PW91 run on BaFe₂PAs [I4mm] finished: density of states within about 0.2 eV of the Fermi level = 0.562 states/eV per atom
DFT-PBEsol run on InCu₇O₄ [C2/m], +2.25% (001) biaxial strain, out-of-plane dimension fixed finished: lowest optical phonon at the zone centre (negative if imaginary) = 37.26 cm⁻¹